Simulation summary

ScMgPdIn in F-43m, cubic / r²SCAN / E_form -0.58 eV atom⁻¹
Cu3Co9O16 in C222, orthorhombic / r2SCAN+U / E_form -1.15 eV atom⁻¹
Sc4NiCu in F-43m, cubic / r²SCAN / E_form -0.26 eV atom⁻¹
Au2GaAl3 in P-4m2, tetragonal / r²SCAN / E_form -0.41 eV atom⁻¹
ScZrCd6 in P-6m2 / r²SCAN / E_form -0.19 eV atom⁻¹
BaPm2F8 in C2/m, monoclinic / r²SCAN / E_form -4.39 eV atom⁻¹
C7H16NPSi in P21/m, monoclinic / r2SCAN+rVV10 / E_form -0.13 eV atom⁻¹
Ti4Mo3Pt in Pmmm / r²SCAN / E_form -0.35 eV atom⁻¹
BaPd5Au7 in Imm2, orthorhombic / r²SCAN / E_form -0.26 eV atom⁻¹
C6H6CdCl2N4 in P21/c, monoclinic / r2SCAN+rVV10 / E_form -0.28 eV atom⁻¹
Rb6PuO6 in R-3, rhombohedral / r2SCAN+U / E_form -1.92 eV atom⁻¹
Y3Sc3RuBi2 in P-62m, hexagonal / r2SCAN+rVV10 / E_form -0.71 eV atom⁻¹
C6H4Cl2N2O2 in P21/c, monoclinic / r2SCAN+rVV10 / E_form -0.15 eV atom⁻¹
Ba3Pd3Zn2 in Cmcm, orthorhombic / r²SCAN / E_form -0.52 eV atom⁻¹
NiTc2O8 in P-3m1 / r2SCAN+U+rVV10 / E_form -1.49 eV atom⁻¹
MnRh4Ga3 in Pmmm, orthorhombic / r²SCAN / E_form -0.72 eV atom⁻¹
cubic double perovskite Sr2CrReO6 / r2SCAN+U / E_form -2.65 eV atom⁻¹
Na3IrO4 in Cmmm, orthorhombic / r²SCAN / E_form -1.45 eV atom⁻¹
Au3AlSn in C2/m, monoclinic / r²SCAN / E_form -0.17 eV atom⁻¹
GaCrS3 in C2/c, monoclinic / r²SCAN / E_form -0.91 eV atom⁻¹
Ba3ThS7 in Imm2, orthorhombic / r2SCAN+rVV10 / E_form -2.04 eV atom⁻¹
Ho2HfS5 in Pnma / r²SCAN / E_form -2.17 eV atom⁻¹
Cu12Zn3Ga in P4/mmm, tetragonal / r²SCAN / E_form -0.08 eV atom⁻¹
K3RaI4 in P63/mmc, hexagonal / r2SCAN+rVV10 / E_form -1.64 eV atom⁻¹
Y3Pd2In in P4/mmm / r²SCAN / E_form -0.80 eV atom⁻¹
CsRbP3 in Fmmm, orthorhombic / r2SCAN+rVV10 / E_form -0.59 eV atom⁻¹
Ag5PuBr12 in C2/m, monoclinic / r2SCAN+rVV10 / E_form -0.67 eV atom⁻¹
YSc3Ga2 in Pmc21 / r²SCAN / E_form -0.53 eV atom⁻¹
K2Pu(BO3)2 in R-3m, rhombohedral / r²SCAN / E_form -2.74 eV atom⁻¹
Ti6Sn2N in P-3m1, trigonal / r²SCAN / E_form -0.77 eV atom⁻¹
NbP2O7 in Pca21, orthorhombic / r²SCAN / E_form -2.47 eV atom⁻¹
TlCuFeBr5 in C2/c / r2SCAN+U+rVV10 / E_form -0.66 eV atom⁻¹